Compound  Symmetry  System  Functional  Remark  Surface energy per unit area [J/m^2]
Li₂O(001) slab  P4₂/mnm  4.6 Å slab  LDA  doubtful: it includes the strain energy of another functional's geometry  1.4
CdO₃Sr₂(11-20) slab  P-3m1  10.6 Å slab  MS-B86bl  doubtful: it includes the strain energy of another functional's geometry  0.9
Al₃As₃InSb(11-20) slab  R3m  10.4 Å slab  r2SCAN  -  0.6
Mo₃V₈(001) slab  C2/m  11.3 Å slab  PBEsol  -  3.2
O₄TiZr(010) slab  P2/c  5.1 Å slab  PBEsol+U  doubtful: it includes the strain energy of another functional's geometry  0.8
RhRuTe₄(010) slab  P2₁/c  12.8 Å slab  LDA  doubtful: it includes the strain energy of another functional's geometry  0.9
Hf₂PtV(110) slab  P4/mmm  9.2 Å slab  vdW-DF2  doubtful: it includes the strain energy of another functional's geometry  1.6
CoNiSnZr(110) slab  F-43m  6.6 Å slab  MACE-MPA-0 (machine-learned potential)  -  1.3
GaMg₂(10-10) slab  R32  4.6 Å slab  PBEsol  -  0.8
V5S4  I4/m  (101) surface, 8.8 Å film  HSE06  doubtful: it includes the strain energy of another functional's geometry  1.6
antifluorite Li₂S(110) slab  -  22.1 Å slab  PBEsol  -  0.6
PtSrZn(100) slab  P4/nmm  8.7 Å slab  HSE06  doubtful: it includes the strain energy of another functional's geometry  0.8